formula  symmetry  case  theory  remark  result
Li₂Ag₂Sn₂SbAs₃  #42  -  PBE+D3  -  volume 24.1 Å³/atom
Hg₃Zn₃Se₃Te₂S  #157  -  Stillinger-Weber (force field)  -  bulk modulus 61 GPa
BiSbSe₃  #12  free-standing 2D crystal, 2L  PBE+D3(BJ)  doubtful: differences from other cells or methods may come from unequal k-meshes, smearings or other settings  electron effective mass 0.16 m_e
TiZnTe4  P2/m  neutral Zn vacancy, 24-atom cell, from the pure elements  r2SCAN  doubtful: it includes the strain energy of another functional's geometry  formation energy 0.85 eV
CrO2  -  (001) film, about 7 Å thick, with S for the outermost O  WC  -  density of states within about 0.2 eV of the Fermi level 0.326 states/eV per atom; spin polarisation near the Fermi level 98.09 %; largest spin moment on one atom 2.017 μB
orthorhombic calcium manganite(100)  -  7.9 Å slab  LDA  not the ground state  largest spin moment on one atom 2.598 μB
PtNiSi₂  #31  neutral Pt vacancy (VPt), 32 atoms/cell  PBE  -  mean outward shift of the defect site's first shell of neighbours -0.110 Å; largest shift of a host atom 0.261 Å
MgHg2  C2/m  (001) surface, 20.3 Å film  PBE  -  density of states within about 0.2 eV of the Fermi level 0.362 states/eV per atom